When neutral Si–Sn bond hydrolysis in SiH₃–SnH₃ (SiGeSn cluster model) in water (3 additional explicit water molecules, pure water, direct pathway without an adduct) is calculated with r2SCAN-D4/SMD//B3LYP-D4 (remark: this method missed its lab check), the Gibbs energy of the reactant complex relative to the separated reactants (25 °C) is 21.0 kJ/mol, the Gibbs energy of the first transition state relative to the separated reactants (Si-O forms, Si-Sn breaks and H transfer, 25 °C) is 67.0 kJ/mol, the Gibbs energy of the intermediate relative to the separated reactants (with the bond broken and a new group on the center, 25 °C) is 42.0 kJ/mol, the Gibbs energy of the second transition state relative to the separated reactants (2 H transfers, 25 °C) is 55.5 kJ/mol and the Gibbs energy of the product complex relative to the separated reactants (25 °C) is -30.0 kJ/mol.
When migration of the O atom deeper into Ru at its (0001) surface (weakest-bound O_ads of 3 per cell (5.2 atoms nm⁻²), starting in the first 2.15 Å below the surface and ending 2.15–4.3 Å below it, both at minimum-energy sites, coadsorbates staying on the surface) is calculated with RPBE + harmonic transition-state theory on rescaled rev-vdW-DF2 geometries and vibrations (remark: not checked against measurements), the log10 of the rate constant in s⁻¹ (200 °C) is -8.2, the log10 of the rate constant in s⁻¹ (300 °C) is -4.5 and the log10 of the rate constant in s⁻¹ (400 °C) is -1.8.
When a C atom (in C8H12Pt; bonded to 2 H and Pt, and to Ru of the surface) of reacted Pt(MeCp)Me3 (split into C8H12Pt (on Al and Ru), CH3 (on Al and Ru) and H (on Ru)) on bare RuAl(110) surface (coverage 1.00 × 10¹⁴ cm⁻²) is calculated with r2SCAN ΔSCF on r2SCAN+rVV10 geometries (remark: its lab check passed, but had no case like this; other products may be lower), the core-level C 1s binding energy (from the Fermi level, calibrated to one measured line) is 283.38 eV.
When the reaction Al(Me-amd)I* → AlI* + Me-amd* on Al-terminated θ-CuAl2(001) (Me-amd: N,N'-dimethylacetamidinate) is calculated with r2SCAN+rVV10//rev-vdW-DF2 (remark: the same calculation in rev-vdW-DF2 missed its lab check), the activation barrier from the adsorbed reactant is 0.51 eV.
We ran r2SCAN-D4//ωB97X-D3(BJ) on the gas-phase dissociation WCl5(NHMe) → WCl5 + NHMe (remark: not checked against measurements) and found that its bond dissociation energy at 0 K is 2.32 eV.
We ran r2SCAN + T-matrix and Boltzmann transport on arsenic in an interstitial position in magnesium oxide (MgO) (charge state +3, free-carrier scattering neglected) (remark: this method missed its lab check on dopants that give free carriers; the defect's scattering is probably a little low) and found that its threshold defect concentration (lowering the lattice thermal conductivity at 300 K by 10%) is 9.8e+18 cm⁻³ and its threshold defect concentration (lowering the lattice thermal conductivity at 300 K by 50%) is 1.2e+20 cm⁻³.
When an O atom (bonded to 3 In and 1 Ga; 2.25 Å from the defect) at an O vacancy holding two H (charge +2; as one H on metal and a hydroxyl; the missing O was bonded to 2 Ga and 1 Zn; nearest metals Ga at 2.0 Å, Zn at 2.1 Å, Ga at 2.5 Å, Ga at 3.1 Å and In at 3.4 Å) in amorphous InGaZnO₄ is calculated with HSE06 on r2SCAN geometries (remark: such values missed their lab check; a learned potential made the glass), the quadrupole coupling C_Q of ¹⁷O is 1.30 MHz.
When an O atom (bonded to 2 Ga and 1 Zn; 3.01 Å from the defect) at an O vacancy (charge 0; the missing O was bonded to 3 Ga; nearest metals Ga at 1.4 Å, Ga at 1.5 Å, Ga at 2.1 Å, Ga at 3.2 Å and Ga at 3.3 Å) in non-crystalline Ga-Zn oxide of metal composition Ga:Zn = 5:1 is calculated with LAK on r2SCAN geometries (remark: such values missed their lab check; a learned potential made the glass), the quadrupole coupling C_Q of ¹⁷O is 5.09 MHz.
When a free-standing (011) film of 8 cation layers cut from polar orthorhombic (Pca21) ZrO2 (polar axis c, with 1 H2O taken up on each face and 1 × (H⁺ taken off on the positive face and H⁺ added on the negative face) per 38 Å² cell) is calculated with one-shot HSE06 on r2SCAN+rVV10 orbitals and geometries (remark: not checked against measurements; rough, as the bare film leaves this phase), the energy change from the bare film (per cell, taking up H2O, negative if favorable) is -1.995 eV.
We ran DLPNO-CCSD(T)/CBS//B3LYP-D4 plus ωB97M-V/SMD solvation on the aqueous-phase reaction between Si(OH)₃(CH₃) and S(O)₂(OH)(OOH) forming Si(OH)₃(OCH₃) and H₂SO₄ (1 M undissociated species in pure water, implicit solvent only) (remark: checked against only a few measurements) and found that its Gibbs energy of reaction at 25 °C is -355.9 kJ/mol.
When the mean line of the regular O atoms inside the amorphous SiO2 on the channel's upper face in a stack of Hf0.5Zr0.5O2/SiO2 on Si(001) is calculated with PBEsol ΔSCF on HSE06 geometries (remark: one small model of the interface), the core-level O 1s binding energy (from the valence band maximum of Si, calibrated to one measured line) is 532.45 eV.
We ran RPBE//r2SCAN+rVV10 on the reaction S (adatom) + Si (top layer) → S (top layer) + Si (adatom) (incorporation of an adatom) on adsorbate-free Si(001)-(2×1) (surface cell area 2.36 nm²) (remark: not checked against measurements) and found that its incorporation energy (negative if favourable) is 0.54 eV.
When wurtzite-type Al₀.₇₅Sc₀.₂₅N containing O at 6.25% of anion sites and charge-balancing cation vacancies at 2.08% of cation sites ((0001) film, +2% epitaxial strain, one Al₃₅Sc₁₂N₄₅O₃ SQS supercell, single-domain state) is calculated with r2SCAN+rVV10 (remark: not checked against measurements), the piezoelectric constant e33 is 2.57 C/m², the piezoelectric constant e31 is -0.57 C/m², the piezoelectric constant e15 is -0.14 C/m² and the piezoelectric constant e31,f of a clamped film is -2.05 C/m².
When the complex formed by a nitrogen-on-oxygen substitution and a carbon-on-oxygen substitution in α-alumina (charge state +3) is calculated with DFT (r2SCAN) (remark: such values missed their lab check), the initial-state O 1s binding-energy shift from the perfect crystal (one atom 1.9 Å from the defect's centre) is 3.61 eV, the initial-state O 1s binding-energy shift from the perfect crystal (one atom 2.4 Å from the defect's centre) is 1.56 eV, the initial-state O 1s binding-energy shift from the perfect crystal (one atom 2.5 Å from the defect's centre, the lower in value of 2 sorts there) is 1.09 eV, the initial-state O 1s binding-energy shift from the perfect crystal (one atom 2.5 Å from the defect's centre, the higher in value of 2 sorts there) is 1.54 eV, the initial-state O 1s binding-energy shift from the perfect crystal (one atom 2.8 Å from the defect's centre) is 1.31 eV and the initial-state O 1s binding-energy shift from the perfect crystal (one atom 3.0 Å from the defect's centre) is 1.60 eV.
When a surface Cu atom (bonded to 9 Cu, and to C of the adsorbate; 0.1 Å above the adsorbate-free surface's top heavy atom; one of 3 alike) beside reacted tricarbonyl(1,3-cyclohexadiene)ruthenium (split into C8H8O2Ru (on Cu) and CO (on Cu)) on clean (111) surface of copper (coverage 1.14 × 10¹⁴ cm⁻²) is calculated with r2SCAN ΔSCF on r2SCAN+rVV10 geometries (remark: its lab check passed, but had no case like this; other products may be lower), the core-level Cu 2p3/2 binding energy (from the Fermi level, calibrated to one measured line) is 933.01 eV, the core-level Cu 2p3/2 binding-energy shift (relative to the substrate's own line) is 0.21 eV, the initial-state part of the Cu 2p3/2 shift (relative to the substrate's own line) is 0.28 eV and the final-state (screening) part of the Cu 2p3/2 shift (relative to the substrate's own line) is -0.07 eV.
When the gas-phase reaction Al(dmap)(CH3)2 → Al(CH3N(CH2)CH2CH(CH3)O)(CH3) + CH4 (dmap: 1-dimethylamino-2-propoxide) is calculated with PBE0-D3(BJ) (remark: the same calculation in ωB97M-V missed its lab check on main-group barriers), the activation enthalpy at 298 K (one step) is 227.8 kJ/mol and the activation entropy at 298 K and 1 bar (one step) is -5 J/(mol K).
When a calcium-on-indium substitution in c-indium oxide (In site with C2 symmetry, charge state -1, free-carrier scattering neglected) is calculated with HSE06 (partly with r2SCAN force constants) + T-matrix and Boltzmann transport (remark: the same calculation in r2SCAN missed its lab check on dopants that give free carriers; the defect's scattering is probably a little low), the threshold defect concentration (lowering the lattice thermal conductivity at 300 K by 10%) is 3.1e+20 cm⁻³.
When an isolated pair of neutral H and Y atoms (lowest electronic state found, classical scattering by the repulsive part of the potential, H striking Y at rest, by laboratory energy) is calculated with scalar-relativistic r2SCAN (remark: not checked against measurements), the nuclear stopping cross section (at 101 eV) is 2.50 eV Å², the nuclear stopping cross section (at 303 eV) is 3.31 eV Å², the nuclear stopping cross section (at 1011 eV) is 3.60 eV Å² and the nuclear stopping cross section (at 3034 eV) is 3.41 eV Å².
When Pd/Si-terminated Fe2P-type Pd2Si(0001) with a flat, clean surface (cut with its top layer 1.75 Å above the next (Pd/Si) layer, termination variant 1, 145 Å² surface cell) is calculated with LAK + Boltzmann transport (remark: the same calculation in r2SCAN missed its lab check on pure metals), the diffuseness 1 - p of electron scattering (share of drift momentum lost, 0 if specular) is 0.058, the added resistivity times thickness per surface of a thick film is 2.81 μΩ cm nm, the diffuseness 1 - p of electron scattering (share of drift momentum lost, 0 if specular) (before relaxation) is 0.100 and the added resistivity times thickness per surface of a thick film (if it were fully diffuse) is 48.09 μΩ cm nm.
When S in place of one Ni atom 4.2 Å below the Al/Ni-terminated NiAl(110) surface is calculated with RPBE on rescaled rev-vdW-DF2 geometries (remark: the same calculation in rev-vdW-DF2 missed its lab check on pure metals), the substitution energy (S taken from gaseous H2S minus H2, Ni returned to ferromagnetic solid Ni) is 2.89 eV.
When the short-circuited CoSi₂/o-Hf₀.₅Zr₀.₅O₂/CoSi₂ heterostructure (polar Pca2_1 phase, Si-terminated electrodes, all layers (001)-oriented) (8 cation planes thick, ordered alloy, fluorite-type CoSi2 strained to fit the film, abrupt single-domain model, polarization counted from cubic fluorite, with 1 O removed for each outermost cation at its top interface, at the bottom electrode) is calculated with PBEsol with a finer k-mesh on r2SCAN+rVV10 geometries (remark: the same calculation in r2SCAN+rVV10 missed its lab check; the electrode is strained by up to 5.1%; includes any change in the interface's bonding), the change in the electron barrier on polarization switching (pointing away from the electrode minus toward it) is -0.24 eV.
When the reaction [C6H6N]* + MoCl5 → Cl* + [C6H6N]MoCl4 at a full inhibitor layer of aniline (bound by aniline + OH* → C6H6N* + H2O; 3.9 per nm²), less one molecule per cell, on amorphous Ta₂O₅ film surface with an areal OH density of 4.7/nm² (supercell area 1.27 nm², p_gas = 10 Pa) is calculated with transition-state theory on HSE06-D3(BJ)//r2SCAN+rVV10 (remark: not checked against measurements; an unconfirmed saddle; one patch of a glass that a learned potential made; the slab has a lower form; with estimated vibrations), the log10 of the reaction probability per collision (400 °C) is -0.1.
When gaseous V(SH)3 (name: tris(sulfanyl)vanadium) is calculated with binary-encounter-Bethe (BEB) theory on Hartree-Fock orbitals with an ωB97M-V threshold (remark: not checked against measurements; its ionization threshold is unsure; Hartree-Fock's electronic state may differ from DFT's), the total electron-impact ionization cross section at 10 eV is 0.134 Å², the total electron-impact ionization cross section at 12 eV is 0.930 Å², the total electron-impact ionization cross section at 15 eV is 3.18 Å², the total electron-impact ionization cross section at 20 eV is 6.96 Å², the total electron-impact ionization cross section at 30 eV is 11.4 Å² and the total electron-impact ionization cross section at 50 eV is 14.6 Å².
We ran ωB97M-V//ωB97X-D3(BJ) on gaseous FeI2(CO) (name: carbonyldiiodoiron) and found that its Fe 3d share of the extra electron's orbital in the relaxed anion is 60 %, its I 5p share of the extra electron's orbital in the relaxed anion is 15 %, its C 2p share of the extra electron's orbital in the relaxed anion is 13 %, its O 2p share of the extra electron's orbital in the relaxed anion is 9 % and its root-mean-square radius of the extra electron's orbital in the relaxed anion is 1.8 Å.
When one Zn atom on free-standing graphene with a six-atom hole (one ring) whose 6 rim atoms are replaced by N is calculated with r2SCAN+rVV10 (remark: not checked against measurements; the atom falls into the opening, which then holds it; leaving the opening costs more), the barrier to pass through the sheet from where it lands is 0.00 eV.
When SiF₂* on the Si-terminated RhSi(011) surface (MnP structure type, axes b < a < c) is calculated with rev-vdW-DF2 (remark: this method missed its lab check on binding energies), the harmonic free energy of adsorption at 10 Pa (200 °C) is -1.17 eV, the harmonic free energy of adsorption at 10 Pa (300 °C) is -0.92 eV and the harmonic free energy of adsorption at 10 Pa (400 °C) is -0.67 eV.
When the reactant complex of the gas-phase protolysis ScCl3 + HN(CH3)2 → Sc(N(CH3)2)Cl2 + HCl (singlet) is calculated with r2SCAN-D4//ωB97X-D3(BJ) (remark: not checked against measurements), the enthalpy at 298 K relative to the separated reactants is -172.4 kJ/mol.
We ran DFT (r2SCAN) on a Ga atom (neighbours O at 1.86, 1.91, 1.94, 1.95 and 2.14 Å; nearest metal Zn at 2.89 Å) in amorphous indium gallium zinc oxide with an atomic ratio of In:Ga:Zn = 5:1:6 (defect-free, melt-quenched sample 2) (remark: not checked against measurements; a learned potential made the glass) and found that its initial-state Ga 1s binding-energy shift (relative to its element's mean in the defect-free film) is 0.11 eV.
We ran RPBE//rev-vdW-DF2 on splitting of SiH₃SiH₂SiH₂* into SiH₃SiH₂* + SiH₂* on the mixed cobalt/silicon-terminated CoSi(100) surface (remark: an adsorbate has partly split; only an estimate, as no saddle converged) and found that its activation barrier from the adsorbed reactant is 0.61 eV.
We ran DFT (r2SCAN) on a-In-Ga-O (In:Ga = 3:1) containing an O_i defect (site of a peroxide dumbbell at defect charge 0, one O lying 2.07 Å from Ga and 2.25 and 2.61 Å from two In, its partner 2.05 and 2.19 Å from two In) (remark: a learned potential made the glass; not checked against measurements, and a related check on crystals missed; a single hole may be bound too weakly; one site in one model) and found that its effective correlation energy U is -0.18 eV.
When SiH₂N(C(CH₃)(NCH₃))(CH₃)* → SiHN(C(CH₃)(NCH₃))(CH₃)* + H* on the Si-terminated IrSi(011) surface (b < a < c) is calculated with r2SCAN+rVV10//rev-vdW-DF2 (remark: the same calculation in rev-vdW-DF2 missed its lab check; the saddle has no imaginary mode on a rigid slab; the barrier may be too low, as DFT didn't follow the whole path), the activation barrier from the adsorbed reactant is 0.42 eV.
When Si randomly substituted for Ta in trigonal ditantalum nitride (Ta₂N) (space group P3̄m1) (defect-to-lattice-site ratio 12.1:100, corresponding to 18% of the tantalum positions) is calculated with LDA on PBEsol geometries (remark: the lattice partly rebuilt itself on relaxing; a cell changed shape, which a film might not allow), the density of states at the Fermi level is 0.40 states/(eV atom).